r2SCAN gives a sheet of GaSF (Pnnm) (layer count 3) an electron effective mass of 0.33 mₑ.
r2SCAN gives Cs2Pt3Te4 (Fmmm) an electron effective mass of 0.63 mₑ.